Crystal	Symmetry	Case	Functional	Remark	Result
tetragonal CoVB2	I-4m2, No. 119	using the MnCoB2 cell parameters	GGA-PBEsol	-	average distance from each atom to its closest neighbor 1.921 Å; ⟨d⟩ from the V site to its 7 NNs 2.193 Å
orthorhombic SnGe7	Pmm2, No. 25	(001)-plane biaxial strain: +1.6%, cell clamped out of plane	GGA-PBE	-	average distance from each atom to its closest neighbor 2.544 Å; min. Sn–1NN distance 2.631 Å; longest Sn bond length in the first coordination shell 2.831 Å
orthorhombic Sn8CoLu4	Pmm2, No. 25	(001)-plane biaxial strain: +1%, cell clamped out of plane	r²SCAN	-	average distance from each atom to its closest neighbor 2.899 Å; min. Sn–1NN distance 2.421 Å; longest Sn bond length in the first coordination shell 3.746 Å
tetradymite-type Sb2SeTe2	R-3m	+2.25% biaxial strain in the (0001) plane, other dimensions held	PBE+D3(BJ)	-	average distance from each atom to its closest neighbor 3.015 Å; min. Sb–1NN distance 3.012 Å; longest Sb bond length in the first coordination shell 3.026 Å
germanium selenide	-	two-dimensional crystal, +1% equibiaxial in-plane strain	DFT-LDA	-	average distance from each atom to its closest neighbor 2.486 Å; z_max − z_min of the atomic positions 2.600 Å; min. Ge–1NN distance 2.486 Å; longest Ge bond length in the first coordination shell 2.650 Å
Pb2ZrTiO6	R3m	-	DFT-LDA	doubtful	average distance from each atom to its closest neighbor 2.047 Å; shortest interatomic distance involving Pb 2.447 Å
rhombohedral PbCd2GeO6	R3, No. 146	using the Cd2SnGeO6 cell parameters	GGA-PBEsol	-	average distance from each atom to its closest neighbor 1.964 Å; ⟨d⟩ from the Pb site to its 6 NNs 2.139 Å
hexagonal PbLi2Si	P6_3/mmc, No. 194	using the Mg2PbSi cell parameters	GGA-PBEsol	-	average distance from each atom to its closest neighbor 2.912 Å; ⟨d⟩ from the Li site to its 11 NNs 3.207 Å
monoclinic Al2B4N5P	Cm, No. 8	(001)-plane biaxial strain: +1.6%, cell clamped out of plane	rev-vdW-DF2	-	average distance from each atom to its closest neighbor 1.587 Å; min. P–1NN distance 1.860 Å; longest P bond length in the first coordination shell 1.996 Å
Sn2S3Se	P3m1	+2% biaxial strain in the (0001) plane, other dimensions held	PBE+D3(BJ)	-	average distance from each atom to its closest neighbor 2.632 Å; min. S–1NN distance 2.612 Å; longest S bond length in the first coordination shell 2.620 Å
paraelectric hexagonal yttrium manganite	-	under biaxial strain of +2% in the (10-10) plane	GGA-PBE	doubtful: the cells may differ in a second way, such as a distortion that only some of them made, so their differences needn't come from the stated change	average distance from each atom to its closest neighbor 1.997 Å; longest Mn bond length in the first coordination shell 2.312 Å
cubic potassium iodide	Fm-3m, No. 225	-1.5% [110] uniaxial strain, lateral dimensions fixed	GGA-PBEsol	-	average distance from each atom to its closest neighbor 3.481 Å; min. K–1NN distance 3.481 Å; longest K bond length in the first coordination shell 3.507 Å
3C-silicon carbide	F-43m, No. 216	(111)-plane biaxial strain: +2%, cell clamped out of plane	GGA-PBEsol	-	average distance from each atom to its closest neighbor 1.897 Å; min. C–1NN distance 1.897 Å; longest C bond length in the first coordination shell 1.918 Å
YScSi2O7	C2	+3.6% shear strain between [010] and [100]	GGA-PBEsol	-	average distance from each atom to its closest neighbor 1.733 Å; min. Sc–1NN distance 2.076 Å; longest Sc bond length in the first coordination shell 2.151 Å
monoclinic W2TiHfN4O4	Cm, No. 8	using the HfZrW2N4O4 cell parameters	GGA-PBEsol	-	average distance from each atom to its closest neighbor 1.918 Å; ⟨d⟩ from the Ti site to its 6 NNs 2.133 Å
rutile titanium dioxide	-	using the NbO2 cell parameters	GGA-PBEsol	-	average distance from each atom to its closest neighbor 1.947 Å; ⟨d⟩ from the Ti site to its 6 NNs 2.022 Å
AlCuAsI	-	two-dimensional crystal, +1.2% equibiaxial in-plane strain	GGA-PBE	-	average distance from each atom to its closest neighbor 2.494 Å; z_max − z_min of the atomic positions 3.973 Å; min. As–1NN distance 2.315 Å; longest As bond length in the first coordination shell 2.439 Å
Sn8Se7Te	C2/m	on the lattice of Ge8Se7Te	r²SCAN	-	average distance from each atom to its closest neighbor 2.808 Å; ⟨d⟩ from the Sn site to its 6 NNs 2.833 Å
TiTeSe	P3m1	on the lattice of PdTeSe	rev-vdW-DF2	-	average distance from each atom to its closest neighbor 2.609 Å; ⟨d⟩ from the Ti site to its 6 NNs 2.647 Å
monoclinic Ga3InP4	Cm, No. 8	(100)-plane biaxial strain: +3.6%, cell clamped out of plane	GGA-PBEsol	-	average distance from each atom to its closest neighbor 2.412 Å; min. P–1NN distance 2.375 Å; longest P bond length in the first coordination shell 2.574 Å
monoclinic V2HfC3	C2/m, No. 12	using the HfTa2C3 cell parameters	GGA-PBE	-	average distance from each atom to its closest neighbor 2.204 Å; ⟨d⟩ from the V site to its 6 NNs 2.234 Å
SnMoS4	-	two-dimensional crystal	GGA-PBE	-	average distance from each atom to its closest neighbor 2.452 Å; z_max − z_min of the atomic positions 2.863 Å; lattice parameter along the a axis 3.475 Å; b 6.514 Å; ⟨d⟩ from the Mo site to its 6 NNs 2.437 Å
trigonal MoHfSe3Te	P3m1, No. 156	(0001)-plane biaxial strain: +3%, cell clamped out of plane	rev-vdW-DF2	-	average distance from each atom to its closest neighbor 2.668 Å; min. Hf–1NN distance 2.637 Å; longest Hf bond length in the first coordination shell 2.902 Å
orthorhombic NbIr2RuO8	Imm2, No. 44	sheared by +4.5% between the [100] and [010] axes	GGA-PBEsol	-	average distance from each atom to its closest neighbor 1.972 Å; min. O–1NN distance 1.941 Å; longest O bond length in the first coordination shell 2.059 Å